{"compound": "SiO2(101) (α-cristobalite, single SiOH: 4.9 nm⁻²)", "system": "C atom (in C9H23Al2O2; bonded to H, O and 2 C; one of 2 alike) of the adsorbed product of the step O-SiMe3* + [AlMe2(OiPr)]2 → O-Al2Me3(OiPr)2* + SiMe4 (earlier: SiMe3(NMe2) binds at O-H and loses NMe2 as HNMe2), adsorbed at an areal density of 0.61/nm²", "method": "HSE06 ΔSCF on r2SCAN+rVV10 geometries", "remark": "its lab check passed, but had no case like this; the product may have lower forms", "core-level C 1s binding energy (from the vacuum level of the adsorbate-free surface, calibrated to one measured line) [eV]": 292.26}
{"compound": "Ru(0001)-(2×2) with 0.25 ML of O in hcp sites", "system": "C atom (bonded to 3 H and B; C-B 1.61 Å; one of 2 alike) of intact adsorbed BMe3, adsorbed at an areal density of 0.99/nm²", "method": "r2SCAN ΔSCF on r2SCAN+rVV10 geometries", "remark": "its lab check passed, but had no case like this", "core-level C 1s binding energy (from the Fermi level, calibrated to one measured line) [eV]": 282.48}
{"compound": "bare amorphous InGaZnO4", "system": "C atom (bonded to 2 H, C and Al; C-C 1.53 Å, C-Al 1.96 Å) of intact adsorbed AlEt3, coverage 0.86 per nm²", "method": "HSE06 ΔSCF on r2SCAN+rVV10 geometries", "remark": "its lab check passed, but had no case like this; one small patch, and a learned potential made the glass; at best metastable, as a reacted form is lower", "core-level C 1s binding energy (from the vacuum level of the adsorbate-free surface, calibrated to one measured line) [eV]": 289.23}
{"compound": "uncovered (111) face of CoSi2 with a terminal silicon–cobalt–silicon trilayer", "system": "C atom (in C4CoO4; bonded to O and Co; C-O 1.14 Å, C-Co 1.78 Å; one of 4 alike) of reacted Co2(CO)8 (split into 2 × C4CoO4 (on Co and Si)), adsorbed at an areal density of 0.91/nm²", "method": "r2SCAN ΔSCF on r2SCAN+rVV10 geometries", "remark": "its lab check passed, but had no case like this; other products may be lower", "core-level C 1s binding energy (from the Fermi level, calibrated to one measured line) [eV]": 286.63}
{"compound": "bare Ir(111) surface", "system": "C atom (bonded to H, 2 C and Mg; one of 4 alike) of intact adsorbed MgCp2, adsorbed at an areal density of 0.98/nm²", "method": "r2SCAN ΔSCF on r2SCAN+rVV10 geometries", "remark": "its lab check passed, but had no case like this; partly dissociated, with a bond stretched by over 18%; a charge-transfer final state, so the main line may lie higher", "core-level C 1s binding energy (from the Fermi level, calibrated to one measured line) [eV]": 284.25}
{"compound": "bare Mo(110)", "system": "C atom (in CH3; bonded to 3 H, and to 3 Mo of the surface) of reacted SiMe2(NMe2)2 (split into C5H15N2Si (on Mo) and CH3 (on Mo)), coverage 0.89 per nm²", "method": "r2SCAN ΔSCF on r2SCAN+rVV10 geometries", "remark": "its lab check passed, but had no case like this; other products may be lower", "core-level C 1s binding energy (from the Fermi level, calibrated to one measured line) [eV]": 284.28}
{"compound": "chlorine-passivated Si(100)-2×1 surface with a single Cl on every dimer atom", "system": "C atom (in C7H6O; bonded to H, O and C, and to Si of the surface) of reacted benzaldehyde (inserted into a surface Si-Si bond), adsorbed at an areal density of 0.85/nm²", "method": "HSE06 ΔSCF on r2SCAN+rVV10 geometries", "remark": "its lab check passed, but had no case like this; other products may be lower", "core-level C 1s binding energy (from the vacuum level of the adsorbate-free surface, calibrated to one measured line) [eV]": 291.10}
{"compound": "monoclinic HfO2(-111) hydroxylated to 2.3 bridged and 2.3 terminal OH groups/nm²", "system": "C atom (in C3H7Cl2Si; bonded to 3 H and C) of reacted Si(nPr)Cl3 (split into C3H7Cl2Si (on Hf and O) and Cl (on Hf)), adsorbed at an areal density of 0.76/nm²", "method": "HSE06 ΔSCF on r2SCAN+rVV10 geometries", "remark": "its lab check passed, but had no case like this; other products may be lower", "core-level C 1s binding energy (from the vacuum level of the adsorbate-free surface, calibrated to one measured line) [eV]": 289.50}
{"compound": "TiN(111) with a complete O monolayer at the would-be N positions and 1/3 ML of H bound to O", "system": "C atom (in C6H19N2Si, which has no bond to the surface; bonded to 3 H and N; C-N 1.49 Å; one of 3 alike) of reacted SiMe2(NMe2)2 (turned into C6H19N2Si (with H from the slab, with no bond to the surface)), adsorbed at an areal density of 1.08/nm²", "method": "RPBE ΔSCF on r2SCAN+rVV10 geometries", "remark": "its lab check passed, but had no case like this; an idealized termination; other products may be lower; the hole is probably overscreened in this small cell; a charge-transfer final state, so the main line may lie higher", "core-level C 1s binding energy (from the Fermi level, calibrated to one measured line) [eV]": 287.40}
{"compound": "bare Co(0001) surface", "system": "C atom (in CH3; bonded to 3 H, and to 3 Co of the surface; one of 2 alike) of reacted InMe3 (split into CH3In (on Co) and 2 × CH3 (on Co)), adsorbed at an areal density of 1.19/nm²", "method": "PBEsol ΔSCF on r2SCAN+rVV10 geometries", "remark": "its lab check passed, but had no case like this; other products may be lower", "core-level C 1s binding energy (from the Fermi level, calibrated to one measured line) [eV]": 284.01}
{"compound": "gaseous tetrakis(tert-butoxo)zirconium (Zr(OtBu)4)", "system": "C atom (bonded to O and 3 C; one of 4 alike), single molecule in vacuum", "method": "RPBE ΔSCF on r2SCAN+rVV10 geometries", "remark": "its lab check passed, but lacked some of these elements", "core-level C 1s binding energy (from the vacuum level, calibrated to one measured line) [eV]": 291.60, "core-level C 1s binding-energy shift (relative to C bonded to 4 H in gaseous CH4) [eV]": 0.76}
{"compound": "clean NiAl(110) surface", "system": "C atom (bonded to 2 H, C and S) of intact adsorbed BuSH, adsorbed at an areal density of 1.08/nm²", "method": "RPBE ΔSCF on r2SCAN+rVV10 geometries", "remark": "its lab check passed, but had no case like this", "core-level C 1s binding energy (from the Fermi level, calibrated to one measured line) [eV]": 285.21}
{"compound": "β-Si3N4 (0001) facet functionalized with NH2 at 6.0/nm² and NH at 6.0/nm²", "system": "C atom (in C6H18HfN3; bonded to 3 H and N; one of 6 alike) of the adsorbed product of the step N-H* + HfCp(NMe2)3 → N-Hf(NMe2)3* + CpH, adsorbed at an areal density of 0.67/nm²", "method": "HSE06 ΔSCF on r2SCAN+rVV10 geometries", "remark": "its lab check passed, but had no case like this; the product may have lower forms", "core-level C 1s binding energy (from the vacuum level of the adsorbate-free surface, calibrated to one measured line) [eV]": 289.23}
{"compound": "a-Al2O3 (7.2 OH/nm²)", "system": "C atom (bonded to 2 H, C and Al; C-C 1.54 Å, C-Al 1.99 Å; one of 2 alike) of intact adsorbed AlEt3, adsorbed at an areal density of 0.90/nm²", "method": "HSE06 ΔSCF on r2SCAN+rVV10 geometries", "remark": "its lab check passed, but had no case like this; one small patch, and a learned potential made the glass; the surface is metastable, as it has a lower form", "core-level C 1s binding energy (from the vacuum level of the adsorbate-free surface, calibrated to one measured line) [eV]": 287.88}